DFT results

RhAl [No. 221], chlorine atoms randomly occupying rhodium lattice sites, defect-to-lattice-site ratio 2.8:100, corresponding to 6% of the rhodium positions
functional: DFT-PBEsol
remark: many defects may have changed form on relaxing
density: 7.82 g/cm³
volume change from the perfect crystal with as many sites (uncertain by 0.5 points or more): 2.1 %

amorphous InGaZnO_x (In/Ga/Zn molar ratio 2/1/1), Ga atom (bonded to 4 O; 2.33 Å from the defect) at an O vacancy holding two H (charge +2; as one H on metal and a hydroxyl; the missing O was bonded to 1 In, 1 Ga and 2 Zn; nearest metals In at 1.8 Å, Zn at 2.0 Å, Zn at 2.2 Å, Ga at 2.4 Å and Zn at 3.6 Å)
functional: HSE06 on r²SCAN geometries
remark: such values missed their lab check; a learned potential made the glass
quadrupole coupling C_Q of ⁷¹Ga: 21.2 MHz

SiC [No. 186], substitutional B on the C site at the (3,1) single Shockley stacking fault on the (0001) plane, 4H stacking, Zhdanov indices ordered towards the Si face, total charge -1 e
functional: r²SCAN (VASP)
Bader charge of B (on the site nearest the fault plane): -2.6 e
shortest B-Si distance (on the site nearest the fault plane): 1.905 Å
displacement of B off its site (on the site nearest the fault plane): 0.00 Å
Bader charge of B (far from the fault): -2.6 e
shortest B-Si distance (far from the fault): 1.906 Å
displacement of B off its site (far from the fault): 0.01 Å

COH adsorbed on Si-terminated NbSi2(10-12)
functional: r²SCAN+rVV10//rev-vdW-DF2
remark: the same calculation in rev-vdW-DF2 missed its lab check
formation energy (against CH4(g), H2O(g) and H2(g)): 2.01 eV

freestanding rutile-type TiO2 (P42/mnm) nanosheet with (101) faces and a thickness of 6 cation layers, 2 adsorbed HCl per face in a 2×1 cell (50 Å²)
functional: r²SCAN+rVV10
remark: not checked against measurements
surface stress along the cell's 9.17 Å edge (positive if tensile): -1.28 N/m
surface stress perpendicular to the cell's 9.17 Å edge (positive if tensile): -0.02 N/m
magnitude of the shear surface stress along the cell's 9.17 Å edge: 0.10 N/m

clean Ru(0001), reaction Ru(tmm)(CO)3 → Ru(tmm)(CO)2* + CO* (Ru(tmm)(CO)3 = tricarbonyl(trimethylenemethane)ruthenium) at a full inhibitor layer of ethanethiol (bound by EtSH → C2H5S* + ½ H2; 6.3 per nm²), 1.57 nm² supercell, gas pressure 10 Pa
functional: transition-state theory on rev-vdW-DF2//r²SCAN+rVV10
remark: not checked against measurements; a higher saddle may lie on the way; a spectator ligand has slipped on or left its metal; an unconfirmed saddle; the inhibitors move aside, over an unknown barrier; the product can fall back, so it assumes a further step that takes 1 s; with estimated vibrations
log10 of the net rate per site in s⁻¹, ignoring competing reactions (150 °C): -42.4
log10 of the net rate per site in s⁻¹, ignoring competing reactions (250 °C): -37.0
log10 of the net rate per site in s⁻¹, ignoring competing reactions (350 °C): -33.3

SiH4/β-Si3N4(0001) with 6.0 NH2 and 6.0 NH per nm², associative (non-dissociative) adsorption at 0.67 nm⁻²
functional: r²SCAN+rVV10
remark: not checked against measurements
adsorption energy (negative if bound): -0.23 eV

hydroxylated (101) surface of α-cristobalite SiO2, 4.9 OH nm⁻², all single silanols, reaction O-H* + HfCp(NMe2)3 → O-Hf(C5H5)(NMe2)2* + HNMe2 (first ligand exchange), 1.63 nm² surface cell
functional: r²SCAN+rVV10
remark: this method missed its lab check on barriers; a lower path may exist
activation barrier (from the adsorbed state): 0.06 eV
transition-state energy (relative to the separated reactants): -1.04 eV
reverse barrier (from the adsorbed products): 1.22 eV
overall barrier (largest rise from any state to a later one, desorption included): 0.71 eV

monoclinic HfO2 [P21/c], N on O's site next to a vacancy of O, charge 0, spin 1/2, on the O site with 4 Hf at a mean 2.20 Å and the O site with 3 Hf at a mean 2.08 Å, about C1 symmetry, nucleus: O with 4 Hf at 2.15 to 2.28 Å, 6.05 Å from the atom with the most spin
functional: PBEsol on HSE06 geometries
isotropic ¹⁷O hyperfine coupling a: -11.1 MHz
axial ¹⁷O hyperfine coupling b (A∥ = a + 2b): -1.14 MHz
quadrupole coupling eQVzz/h of ¹⁷O: -0.92 MHz
net spin on the atom (in its Voronoi cell): 0.009 electrons

otherwise hydrogen-terminated Si(001) 2x1 surface, reaction H2S(g) → SH* + H* (dissociative adsorption) at the two atoms of one dimer (bare Si and bare Si), 2.36 nm² surface cell
functional: RPBE//r²SCAN+rVV10
remark: r2SCAN+rVV10 missed its lab check on barriers
activation barrier (from the adsorbed state): 0.06 eV
transition-state energy (relative to the separated reactants): -0.24 eV
reverse barrier (from an intermediate): 1.94 eV

elementary step cyclo[CH2CHCHCHCH2CHCHCH]* → cyclo[CH2CHCHCHCHCHCHCH]* + H* over Si-terminated PtSi(011) (lattice parameters b < a < c)
functional: rev-vdW-DF2
remark: this method missed its lab check
activation barrier from the adsorbed reactant: 0.84 eV

bare Mo(110), inhibitor layer of pyrrole (bound by pyrrole → C4H4N* + ½ H2), 1.54 nm² cell
functional: rev-vdW-DF2//r²SCAN+rVV10
remark: r2SCAN+rVV10 missed its lab check on layers' densities and losses; the full layer is unfavourable at 200 °C and 100 Pa
reaction energy per added molecule (from 3.9 to 4.6 per nm²): 0.00 eV
reaction energy per added molecule (from 4.6 to 5.2 per nm²): 0.64 eV